Calculated properties

AgScF4 (P21/c, #14) by r2SCAN meta-GGA → bulk modulus 45 GPa
Sc2Mg3In (Fmmm, #69) by r2SCAN meta-GGA → bulk modulus 54 GPa